HSE06 gives Al on Zr's site next to W on Hf's site in HfZrO4 [Pc] (polar orthorhombic phase, Hf and Zr in alternate (001) planes, charge -3, spin 1, about C1 symmetry, nucleus: Zr with 7 O at 2.04 to 2.29 Å, 3.44 Å from the atom with the most spin) (remark: hardly checked against measurements for such a metal; the isotropic part is numerically unsure by about 3 MHz; the isotropic part lacks core polarization) a ⁹¹Zr isotropic hyperfine coupling constant of -7.03 MHz.
LAK on r2SCAN geometries predicts that an O atom (bonded to 2 In and 1 Ga at 1.80 to 2.12 Å) in amorphous In-Ga-Zn oxide (In:Ga:Zn = 10:1:1) (defect-free, quenched sample 6) (remark: such values missed their lab check; a learned potential made the glass) has a C_Q (e²qQ/h) of ¹⁷O of 4.44 MHz.
HISS predicts that the Ta-Ba pair (Ta_Hf–Ba_Hf) in monoclinic HfO2 [P2_1/c, No. 14] (total magnetic moment 0 μB for q = -1 and 1 μB for q = -2) (remark: such values missed their lab check) has a Franck–Condon energy EFC in final charge state -1, from the ground-state geometry of initial charge state -2 of 1.05 eV, a Huang–Rhys factor for lattice relaxation after the charge-state change -2 → -1, evaluated in charge state -1 of 28, a 1D effective phonon energy ħΩ, charge -1, -1/-2 CCD of 31 meV, a Franck–Condon energy EFC in final charge state -2, from the ground-state geometry of initial charge state -1 of 1.03 eV, a Huang–Rhys factor for lattice relaxation after the charge-state change -1 → -2, evaluated in charge state -2 of 28 and a 1D effective phonon energy ħΩ, charge -2, -1/-2 CCD of 30 meV.
r2SCAN+rVV10 gives polar orthorhombic (Pca21) HfO2 with Al on 6.25% of the cation sites and Mo on 3.12% of the cation sites (zero external stress, single Hf29Al2MoO64 SQS cell, concerted ferroelectric switching via tetragonal geometry) (remark: this method missed its lab check; the tetragonal structure is distorted; real films switch at far lower fields) an Ec,int from the path's maximum slope, forward direction of 16.7 MV/cm and an intrinsic coercive field for backward switching, from the steepest slope of the energy path of 11.4 MV/cm.
optB88-vdW//rev-vdW-DF2 predicts that CH2C(O)CHCO/Pt(111) (remark: the same calculation in rev-vdW-DF2 missed its lab check) has a ΔEf (vs. CH4(g), H2O(g), H2(g)) of 4.66 eV.
r2SCAN+rVV10//rev-vdW-DF2 predicts that the surface reaction H2O(ads) → OH(ads) + H(ads) on Ir(211) precovered with 1.6 ethylcyclopentadienyl groups per nm² (in-plane cell area 1.82 nm²) (remark: the same calculation in rev-vdW-DF2 missed its lab check on clean surfaces' barriers) has an activation barrier relative to the adsorbed reactant of 0.57 eV and a transition-state energy relative to the separately adsorbed products of 1.44 eV.
r2SCAN+rVV10 gives the reaction SiH4 → SiH3* + H* (dissociative adsorption) on bare Re(0001) (1.05 nm² cell) a ZPE(TS) − ZPE(adsorbed state) of -0.05 eV, a ZPE contribution to the saddle-point energy relative to the separated reactants of -0.05 eV, a ZPE(adsorbed state before reaction) − ZPE(separated reactants) of -0.01 eV and a ΔZPE of reaction (separated reactants → product) of 0.00 eV.
DD-PBE0 on HSE06 geometries gives a vanadium-for-Si substitution in zinc blende SiC (3C polytype, charge -1, spin 1, about Td symmetry, nucleus: Si with 4 C at 1.88 to 1.89 Å, 4.35 Å from the atom with the most spin, mean of 6 alike) (remark: the isotropic part lacks core polarization) a ²⁹Si isotropic hf coupling (Axx + Ayy + Azz)/3 of -0.70 MHz and an anisotropic ²⁹Si hyperfine constant b (A∥ = a + 2b) of -0.19 MHz.
PBEsol on HSE06 geometries gives Al on Ga's site next to Zn on Ga's site in β-Ga2O3 [C2/m] (charge 0, spin 1/2, on the Ga site with 4 O at a mean 1.84 Å and the Ga site with 6 O at a mean 2.00 Å, about C1 symmetry) a N↑ − N↓ summed over all Al atoms of 0.00 electrons, a N↑ − N↓ summed over all Ga atoms of -0.01 electrons, a N↑ − N↓ summed over all O atoms of 1.00 electrons and a N↑ − N↓ summed over all Zn atoms of 0.02 electrons.
r2SCAN+rVV10 gives a surface N atom (bonded to 3 Al, and to Ga of the adsorbate; level with the adsorbate-free surface's top heavy atom) beside intact adsorbed GaEt3 on pristine AlN(10-10) (areal coverage of 1.08 per square nanometer) (remark: at best metastable, as a reacted form is lower) a shortest N-Al bond distance of 1.86 Å, a maximum N–Al bond length of 1.88 Å and a distance from surface N to the bonded Ga atom of the adsorbate of 1.97 Å.
r2SCAN gives the Y-C pair (Y_Al–C_O) in corundum (Al2O3) (charge +3, C1 symmetry, local vibrational mode: the 2nd highest of 2, mainly a stretch of O-C) (remark: its lab check passed, but had no case like this) a harmonic frequency of 943 cm^-1, a harmonic vibrational wavenumber after ¹²C → ¹³C isotopic substitution of the defect's C of 924 cm^-1 and a harmonic wavenumber after ¹⁶O → ¹⁸O isotopic substitution of one oxygen atom 1.44 Å from the defect's carbon of 932 cm^-1.
B2GP-PLYP-D3(BJ)//ωB97X-D3(BJ) predicts that the gas-phase dissociation MgCl(NEtMe) → Mg(NEtMe) + Cl (remark: not checked against measurements) has a bond dissociation energy (BDE) at 0 K of 4.81 eV.